Crystal, Symmetry, Method, Magnetization M [Bohr magnetons per atom]
BaGa2SnO6, C2/m, HSE06, 0.00